First-principles data

Calculations on monoclinic TaTi$_3$CN (#8) with PET-OMat-S (machine-learned potential) yield a bulk modulus of 165 GPa.